Simulation summary

Within DFT (r2SCAN), Ba₂F₂I₃In in I4/mmm is found to have a ΔE_f of -2.49 eV per atom.